PET-OMat-S+D3(BJ) (machine-learned potential) gives NaLi5P2 (#156) an average volume per atom of 14.9 Å3/atom.
GGA-PBE gives Pt3NiSi4 (Pm) (+3% biaxial strain in the (001) plane) an average volume per atom of 15.0 Å3/atom.